Simulation summary

D022 Al3Hf(112) with a flat, clean surface, A = 116 Å² per surface cell by DFT-r2SCAN (remark: not checked against measurements) => fraction of reflected electrons with conserved in-plane wavevector 1, interband reflection probability of electrons 0.20
CsCl-type IrAl(110) under a thin melt-quenched Si3N4 layer, layer of 47 atoms per nm², mean of 2 samples, 101 Å² surface cell by DFT-r2SCAN (remark: not checked against measurements; a learned potential made the layer; a wider cell would probably scatter more) => fraction of reflected electrons with conserved in-plane wavevector 0.74, interband reflection probability of electrons 0.12
fcc Rh(100) roughened by a compact island of about half a monolayer of its own atoms, A = 116 Å² per surface cell by DFT-r2SCAN (remark: not checked against measurements) => fraction of reflected electrons with conserved in-plane wavevector 0.33, interband reflection probability of electrons 0.43
CsCl-type RhAl(110) with one adsorbed Si atom per cell, 100 Å² surface cell by DFT-r2SCAN (remark: not checked against measurements; a wider cell would probably scatter more) => fraction of reflected electrons with conserved in-plane wavevector 0.81, interband reflection probability of electrons 0.15
P21/m AuAl(010) with 8.1 O atoms per nm², deposited at random and annealed, mean of 2 samples, 160 Å² surface cell, cell with β = 92° by DFT-r2SCAN (remark: not checked against measurements; a wider cell would probably scatter more) => fraction of reflected electrons with conserved in-plane wavevector 0.41, interband reflection probability of electrons 0.56
L12 Al3Li(111) with 8.1 O atoms per nm², deposited at random and annealed, mean of 2 samples, 111 Å² surface cell by DFT-r2SCAN (remark: not checked against measurements) => fraction of reflected electrons with conserved in-plane wavevector 0.43, interband reflection probability of electrons 0.48
bcc Mo(211) with one adsorbed Ta atom per cell, 146 Å² surface cell by DFT-r2SCAN (remark: not checked against measurements) => fraction of reflected electrons with conserved in-plane wavevector 0.62, interband reflection probability of electrons 0.33
Al-terminated θ-CuAl2(110) under a thin melt-quenched SiOCH layer, layer of 53 atoms per nm², mean of 2 samples, cut with its top layer 1.35 Å above the next (Al) layer, termination variant 1, 163 Å² surface cell by DFT-r2SCAN (remark: not checked against measurements; a learned potential made the layer) => fraction of reflected electrons with conserved in-plane wavevector 0.46, interband reflection probability of electrons 0.37
MnP-type NiSi(010) with 4.4 Cl atoms per nm², deposited at random and annealed, mean of 2 samples, 114 Å² surface cell by DFT-r2SCAN (remark: not checked against measurements) => fraction of reflected electrons with conserved in-plane wavevector 0.53, interband reflection probability of electrons 0.47
Al-terminated L12 Al3Sc(100) with 15.7 O atoms per nm², deposited at random and annealed, average of 2 samples, 134 Å² surface supercell by DFT-r2SCAN (remark: not checked against measurements) => fraction of reflected electrons with conserved in-plane wavevector 0.46, interband reflection probability of electrons 0.32
C54 TiSi2(001) roughened by 0.75 monolayer of its own atoms on random lattice sites, mean of 2 samples, 157 Å² surface cell, with a the shortest axis and c the longest by DFT-r2SCAN (remark: not checked against measurements; the bare face reconstructs in this cell) => fraction of reflected electrons with conserved in-plane wavevector 0.28, interband reflection probability of electrons 0.56
Ru adatom on fcc Ir(111), one per surface cell, A = 102 Å² per surface cell by DFT-r2SCAN (remark: not checked against measurements) => fraction of reflected electrons with conserved in-plane wavevector 0.55, interband reflection probability of electrons 0.48